Computed values

Task: estimate the DFT (PBEsol) result for CoNiB (No. 69).
Answer: formation energy -0.3 eV/atom

As measured, S (Fddd) at ambient pressure has a band gap of 2.6 eV (300 K).
Q: What does PBE+D3 give for S (elemental sulfur) (No. 152) (under 1.5 GPa pressure)?
A: The calculated band gap is 1.5 eV.